* Lu3GaC2F4 (space group #8): DFT (PBEsol) lowest optical phonon at the zone centre (negative if imaginary) -106.3 cm⁻¹, mean electronic relative permittivity 5.327, long-wavelength refractive index (mean over directions) 2.308
* Mg3Y6Al2In (space group #71), strained +4.5% in shear between [010] and [001]: DFT (PBEsol) lowest optical phonon at the zone centre (negative if imaginary) 49.14 cm⁻¹
* Ga5PAsSb3 (space group R3m), on the lattice of Al5PAsSb3: r2SCAN meta-GGA lowest optical phonon at the zone centre (negative if imaginary) 37.62 cm⁻¹
* Ru, [1-100] axis strained uniaxially by +2%: EAM (force field) lowest optical phonon at the zone centre (negative if imaginary) 182.0 cm⁻¹
* cubic CaSiO3 perovskite: r2SCAN+D3(BJ)-ATM lowest optical phonon at the zone centre (negative if imaginary) 238.0 cm⁻¹, mean electronic relative permittivity 3.546, long-wavelength refractive index (mean over directions) 1.883, birefringence (extraordinary less ordinary index) 0.000 [measured: CaSiO3 (phase not stated): refractive index = 1.63 (powder); CaSiO3 (wollastonite, triclinic, P-1): size of the birefringence = 0.014 (at 589 nm, natural mineral)]
* Hf2Mo2C3N (space group #47): DFT (PBEsol) lowest optical phonon at the zone centre (negative if imaginary) 53.83 cm⁻¹
* AuAg2Zn (space group #123): DFT (PBEsol) lowest optical phonon at the zone centre (negative if imaginary) 88.50 cm⁻¹, resistivity from phonons at 300 K (in the basal plane) 5.449 μΩ cm, resistivity from phonons at 300 K (along c) 5.666 μΩ cm, electron-phonon coupling constant λ 0.300, electrons' mean free path at 300 K 16.93 nm
* ZrCl4 (space group #121), at a pressure of 4 GPa: rVV10 lowest optical phonon at the zone centre (negative if imaginary) 84.99 cm⁻¹
* Co4CuAgAl2 (space group #65), +4.5% biaxial strain parallel to (001): HSE06 hybrid DFT (remark: doubtful: the run may have ended in a false, metastable or unconverged electronic or spin state) lowest optical phonon at the zone centre (negative if imaginary) -1066 cm⁻¹
* Ca2CO4 (space group #62), with the lattice vectors of Ca2SiO4: DFT (PBEsol) lowest optical phonon at the zone centre (negative if imaginary) 51.90 cm⁻¹, mean electronic relative permittivity 3.128, long-wavelength refractive index (mean over directions) 1.769
* Cd2Hg2SSeTe2 (space group #35): Stillinger-Weber (force field) lowest optical phonon at the zone centre (negative if imaginary) 55.35 cm⁻¹
* IrO2 (space group #136), strained +3.38% in shear between [100] and [001]: HSE06 hybrid DFT lowest optical phonon at the zone centre (negative if imaginary) 190.5 cm⁻¹